DFT results

r²SCAN+rVV10 gives rhombohedral RbLuS2 (R-3m) a static k value of 10.7.
r²SCAN+rVV10 predicts that CuAg3Al9 (I4mm) has a V/N of 15.6 Å³ per atom.
HSE06 hybrid DFT predicts that tetragonal Ca2ZnN2 (I4/mmm) has a valence-band DOS effective mass m_d* from HSE06 of 1.45 m_0, a m_h* in the lightest direction (HSE06) of 0.78 m_0, a HSE06-calculated hole mass m_h along the highest-mass direction of 3.59 m_0, a minimum vertical separation between the two highest valence bands near the VBM (HSE06) of 0.02 eV, an assured hole complexity factor calculated with the HSE06 hybrid functional of 1.6 and an assured DOS mass m_d* for holes from HSE06 of 1.45 m_0.
r2SCAN meta-GGA gives hexagonal LiZn3 (P63/mmc) a V/N of 13.8 Å³ per atom.
r²SCAN+rVV10 gives tetragonal CsTaSeF4 (P4) a ρ of 5.09 g/cc and a cohesive energy (E_coh) of 5.12 eV/atom.
r2SCAN meta-GGA predicts that monoclinic ordered Sr0.5Ca0.5ZrO3 (P21/m) (remark: without LO-TO splitting) has a highest-frequency Γ mode without LO–TO splitting of 778 cm⁻¹.
r²SCAN+rVV10 gives K3H (P-3m1) a V/N of 45.4 Å³ per atom.
derived from a calculation of effective masses (r²SCAN on HSE06+D3's structure, without spin-orbit coupling) gives trigonal MgSnSb2Br4 (P3m1) a r2SCAN hole effective mass averaged in the layer plane of 0.30 m_0.
r2SCAN meta-GGA predicts that SrHg2Al2 (I4/mmm) has a net spin moment of 0.00 Bohr magnetons per atom.
r2SCAN meta-GGA gives Li2TaH5 (R-3m) a V/N of 8.0 Å³ per atom.
r2SCAN meta-GGA gives TlZrS2 (R-3m) a ρ of 5.69 g/cc, an energy above the lowest-energy combination of other phases of 39 meV per atom and a density of states at the Fermi level of 0.52 per eV per atom.
PBEsol, for the best-conducting or the mean polarisation predicts that orthorhombic LiCaAg (Pnma) (wavelength: 350, thickness: 10) has an E_pl of the lowest plasmon mode (best-conducting or average polarization) of 4.54 eV.